{"compound": "CsK2AsO4", "space_group": "I-42m", "system": "+1% uniaxial strain along [110], other dimensions held", "method": "PBEsol", "m_e* [m_0]": 0.43}
{"compound": "Ag₂SiSe₂S", "space_group": "Cmc2₁", "method": "vdW-DF2", "m_e* [m_0]": 0.12}
{"compound": "CaAl2As2", "space_group": "R-3m", "method": "r²SCAN-L", "m_e* [m_0]": 0.36}
{"compound": "Cd₃Mg₂Se₄Te", "space_group": "R3m", "method": "BEEF-vdW", "m_e* [m_0]": 0.11}
{"compound": "C22H24S2", "space_group": "P-1", "system": "at 1 GPa", "method": "r²SCAN+D3(BJ)", "remark": "doubtful", "m_e* [m_0]": 3.07}
{"compound": "C₂H₅F₆N₂Sb", "space_group": "P2₁/c", "method": "r²SCAN+D3(BJ)", "m_e* [m_0]": 1.21}
{"compound": "NaScAg2Cl6", "space_group": "R3", "system": "at 6 GPa", "method": "HSE06", "remark": "doubtful", "m_e* [m_0]": 2.43}
{"compound": "GaSiO₃", "space_group": "P3̄1m", "system": "+1.5% shear strain between [1-100] and [0001]", "method": "LAK", "remark": "doubtful: the cell may not be fully relaxed", "m_e* [m_0]": 0.40}
{"compound": "Sc2TaNbO8", "space_group": "P2", "method": "r²SCAN", "m_e* [m_0]": 2.03}
{"compound": "Ga2Al4AsP5", "space_group": "P3m1", "method": "HSE06", "m_e* [m_0]": 0.33}
{"compound": "Cd₂Mg₂SSe₃", "space_group": "P3m1", "method": "TASK", "m_e* [m_0]": 0.25}
{"compound": "C8H8BrNSe2", "space_group": "P21", "method": "HISS", "m_e* [m_0]": 2.33}
{"compound": "Zn4HgSeTe4", "space_group": "P1", "system": "+1.6% biaxial strain in the (001) plane", "method": "r²SCAN", "m_e* [m_0]": 0.09}
{"compound": "RbVCl₆", "space_group": "C2/m", "method": "rSCAN", "m_e* [m_0]": 2.28}
{"compound": "GeIBr2", "space_group": "C2/m", "system": "at 3 GPa", "method": "LDA", "m_e* [m_0]": 0.63}
{"compound": "Li₂MgSnS₄", "space_group": "I4̄", "method": "TASK", "remark": "doubtful", "m_e* [m_0]": 1.08}
{"compound": "Hf₂Te₃OCl₄", "space_group": "Cm", "method": "rev-vdW-DF2", "m_e* [m_0]": 0.78}
{"compound": "Ba2Cu2Te2Se", "space_group": "C2/m", "method": "PBEsol", "m_e* [m_0]": 0.43}
{"compound": "Mg₂Zn₃O₅", "space_group": "Imm2", "system": "-4.5% biaxial strain in the (001) plane", "method": "BLYP", "m_e* [m_0]": 0.27}
{"compound": "YTeF", "space_group": "P63/mmc", "method": "PBEsol", "m_e* [m_0]": 0.38}
{"compound": "C₁₆H₄I₄N₄", "space_group": "P1̄", "method": "rVV10", "remark": "doubtful", "m_e* [m_0]": 3.34}
{"compound": "Mg8SeTe7", "space_group": "Pmm2", "system": "+4.5% uniaxial strain along [010], other dimensions held", "method": "PBEsol", "m_e* [m_0]": 0.17}
{"compound": "BiNbO4", "space_group": "Cmc21", "method": "MVS", "remark": "doubtful", "m_e* [m_0]": 1.01}
{"compound": "K₂Zn₂STeSe", "space_group": "Cm", "system": "on the lattice of K2Cd2STeSe", "method": "PBEsol", "m_e* [m_0]": 0.21}
{"compound": "C₁₄H₉I", "space_group": "Pnma", "system": "at 3 GPa", "method": "LDA", "m_e* [m_0]": 0.80}
{"compound": "MgGeIn₂Sb₂O₈", "space_group": "Cm", "system": "on the lattice of MgGeAl2In2O8", "method": "r²SCAN", "m_e* [m_0]": 1.50}
{"compound": "InAlAs₂", "space_group": "P3m1", "method": "SCAN", "m_e* [m_0]": 0.07}
{"compound": "Ba₅As₂OSe", "space_group": "P4/mmm", "method": "PBEsol", "m_e* [m_0]": 0.27}
{"compound": "C₄H₆N₄O₃S₂", "space_group": "P1̄", "method": "HSEsol", "m_e* [m_0]": 2.70}
{"compound": "magnesium metagermanate", "space_group": "R3", "method": "PBEsol", "m_e* [m_0]": 0.31}
{"compound": "indium oxide", "space_group": "C2/m", "system": "+1.5% biaxial strain in the (001) plane", "method": "r²SCAN", "m_e* [m_0]": 0.16, "observed": "unstrained In2O3 (Ia-3): electron mass 0.3 m_e (crystalline)"}
{"compound": "CBr₃F₃Ge", "space_group": "C2/m", "method": "rVV10", "m_e* [m_0]": 1.66}